Calculated properties

Crystal  Space group  Case  Functional  Remark  Result
BaZnAsI  #166  -  r2SCAN0  -  calculated min. direct gap 1.847 eV
ordered Mg₀.₂₅Cd₀.₂₅Zn₀.₅Te₀.₅S₀.₅  #8  -  DFT (PBEsol)  doubtful  ε_∞ (isotropic average) 7.043; long-wavelength index of refraction (isotropic average) 2.654
CdAl₂Te₄  #97  -  DFT (PBEsol)  -  V/N 29.2 Å³/atom
AlBN₂  #160  +3% (0001) biaxial strain  SOGGA11  -  V/N 8.5 Å³/atom
NaLaSe2  P-3m1  -  r2SCAN meta-GGA  -  V/N 29.3 Å³/atom
barium metatantalate  #162  -0.8% (0001) biaxial strain  BLYP  -  E(ε) − E(0) 1.722 meV/atom; mean in-plane normal stress in the tension-positive convention -2.111 GPa
PdNiTe₄  #10  -  rVV10  -  D(E) averaged from about 0.4 eV below to about 0.4 eV above E_F 0.567 states/eV per atom; ω_max(Γ) of the simulation cell 199.8 cm⁻¹
TaWCu2  Pm  -  HSE06 hybrid DFT  -  B_0 195 GPa